Calculated properties

- α-cristobalite SiO2(101) surface with 4.9 single silanols/nm², etch step (*NH)(*O)2SiF + HCl(g) → (*NH)(*O)SiClF + *OH (HCl breaking the Si-O back bond; NH in place of one of the site's O neighbours), 1.63 nm² cell: r2SCAN+rVV10 (remark: charges from the smooth valence density) total Bader charge of the atoms that came from the gas (at the transition state) -0.07 e, total Bader charge of the atoms that came from the gas (with the products adsorbed) -0.05 e
- m-HfO2(-111) surface, adsorbate-free, reaction SiH4 → SiH3* + H* (dissociative adsorption), 1.31 nm² cell: r2SCAN+rVV10 (remark: charges from the smooth valence density) total Bader charge of the atoms that came from the gas (at the transition state) 0.24 e, total Bader charge of the atoms that came from the gas (with the products adsorbed) 0.29 e